| compound | symmetry | method | remark | ΔEf [eV per atom] | experimental value |
|---|---|---|---|---|---|
| Si3C | Pmn2_1, no. 31 | PBEsol | - | 0.14 | - |
| AlB3Sb2As2 | Cmm2, no. 35 | PBEsol+D3 | doubtful: it includes the strain energy of another functional's geometry | 0.29 | - |
| InGa2N3 | Cm, no. 8 | LDA | doubtful: it includes the strain energy of another functional's geometry | -0.55 | - |
| ordered GaAs0.5Sb0.5 | P3m1, no. 156 | PET-OMAD-S+D3(BJ) (machine-learned potential) | - | -0.13 | - |
| Mg10Al3In | Cm | PET-MAD-S 1.6 (machine-learned potential) | - | -0.03 | - |
| Li4Mg3Bi | Im-3m | r2SCAN | - | -0.21 | - |
| Na2MnCl4 | Pbam, no. 55 | revPBE | doubtful: it includes the strain energy of another functional's geometry | -1.49 | - |
| SiS2 | Pa-3, no. 205 | PBEsol | - | -0.28 | SiS2 (Ibam): formation enthalpy = -250.6 kJ/mol (298 K) |